DFT results

GGA-PBE predicts that a neutral missing Ge atom (next to 2 Ge and 2 Sn) in SnSiGe2 (space group Pmm2, orthorhombic) (supercell size: 32 atoms, reference: pure elements) (remark: doubtful) has a formation energy of 1.4 eV.
GGA-PBEsol predicts that the neutral K self-interstitial in K2S (dipotassium sulfide) (space group Fm-3m, cubic) (24-atom supercell, K-rich conditions) has a formation energy of 1.2 eV.